{"compound": "amorphous Al2O3 capped with amorphous HfO2", "system": "Al atom (bonded to 5 O at 1.78 to 1.98 Å; 6.4 Å from the defect's centre; 2.1 Å into the amorphous Al2O3 from the interface) at interstitial H (charge -1; 2.3 Å into the amorphous HfO2 from the interface) in a stack", "method": "HSE06", "remark": "one small model of the interface", "intrinsic-atomic-orbital (IAO) charge of Al (ground state) [e]": 1.30}
{"compound": "amorphous Al2O3 on the (-201) surface of β-Ga2O3", "system": "Al atom (bonded to 4 O at 1.78 to 1.86 Å; 1.7 Å from the defect's centre; 3.0 Å into the amorphous Al2O3 from the interface) at an O vacancy (charge +2; 1.9 Å into the amorphous Al2O3 from the interface) in a stack", "method": "HSE06", "remark": "one small model of the interface; the glass has partly ordered", "intrinsic-atomic-orbital (IAO) charge of Al (ground state) [e]": 1.36}
{"compound": "Al2O3 on (0001)-oriented GaN", "system": "Al atom (bonded to 4 O at 1.66 to 1.92 Å; 2.3 Å from the defect's centre; 4.2 Å into the amorphous Al2O3 from the interface at the N face (000-1) of GaN) at interstitial H (charge +1; 2.1 Å into the amorphous Al2O3 from the interface at the N face (000-1) of GaN) in a stack", "method": "HSE06", "remark": "one small model of the interface; the glass has partly ordered; includes a wider rearrangement of the stack", "intrinsic-atomic-orbital (IAO) charge of Al (ground state) [e]": 1.33}
{"compound": "Si3N4/Al0.25Ga0.75N (polar faces)", "system": "Al atom (bonded to 3 N at 1.76 to 1.89 Å; 2.2 Å from the defect's centre; 1.0 Å into the Al0.25Ga0.75N from the interface at the N face (000-1) of Al0.25Ga0.75N) at an N vacancy (charge +3; 3.3 Å into the Al0.25Ga0.75N from the interface at the N face (000-1) of Al0.25Ga0.75N) in a stack", "method": "HSE06", "remark": "one small model of the interface", "intrinsic-atomic-orbital (IAO) charge of Al (ground state) [e]": 1.07}
{"compound": "amorphous InGa3Zn2O8 capped with amorphous Al2O3", "system": "Al atom (bonded to 4 O at 1.74 to 1.81 Å; 2.2 Å from the defect's centre; 0.2 Å into the amorphous InGa3Zn2O8 from the interface) at an O vacancy (charge +2; 0.2 Å into the amorphous InGa3Zn2O8 from the interface) in a stack", "method": "HSE06", "remark": "one small model of the interface; includes a wider rearrangement of the stack", "intrinsic-atomic-orbital (IAO) charge of Al (ground state) [e]": 1.29}